DFT results

- trigonal Cu₂HfP₂ in P-3m1, (0001) facet, 18.2 Å thick: DFT-PBEsol mean nearest-neighbor separation 2.324 angstrom, height difference between the highest and lowest nuclei in the film 15.80 angstrom, shortest interatomic distance d_min 2.183 angstrom
- monoclinic Bi₂Sb₂Se₃STe₂ in Pm, two-dimensional (2D) nanosheet, 1 ML: PBE+D3(BJ) mean nearest-neighbor separation 2.841 angstrom, distance between the outermost atomic planes 7.292 angstrom, lattice parameter a 4.114 angstrom, length of lattice vector b 7.124 angstrom
- orthorhombic TiTaAl₄ in Amm2, (010) facet, 3.9 Å thick: DFT-PBEsol mean nearest-neighbor separation 2.729 angstrom, height difference between the highest and lowest nuclei in the film 2.100 angstrom, shortest interatomic distance d_min 2.634 angstrom
- orthorhombic CrTaO₄ in Cmmm, (100) facet, 9.7 Å thick: DFT-PBEsol mean nearest-neighbor separation 1.909 angstrom, height difference between the highest and lowest nuclei in the film 8.815 angstrom, shortest interatomic distance d_min 1.813 angstrom
- rhombohedral graphite (C), two-dimensional (2D) nanosheet, 2 ML: rev-vdW-DF2 mean nearest-neighbor separation 1.423 angstrom, distance between the outermost atomic planes 3.358 angstrom, average interlayer spacing 3.357 angstrom
- tetragonal Ta₂Si in I4/mcm, (101) facet, 7.9 Å thick: DFT-PBE mean nearest-neighbor separation 2.585 angstrom, height difference between the highest and lowest nuclei in the film 6.289 angstrom, shortest interatomic distance d_min 2.500 angstrom
- orthorhombic In₂AlP₂Sb in Imm2, (010) facet, 6.4 Å thick: DFT (r2SCAN) mean nearest-neighbor separation 2.533 angstrom, height difference between the highest and lowest nuclei in the film 4.959 angstrom, shortest interatomic distance d_min 2.400 angstrom
- trigonal Pb₃Si₂C₃ in P3m1, two-dimensional (2D) nanosheet, 1 ML: rev-vdW-DF2 mean nearest-neighbor separation 2.048 angstrom, distance between the outermost atomic planes 12.13 angstrom, lattice parameter a 3.260 angstrom